Simulation summary

optB86b-vdW run on InPtY2, (110) thin film, about 10 Å thick (on the ordered crystal's own axes) finished: work function = 3.55 eV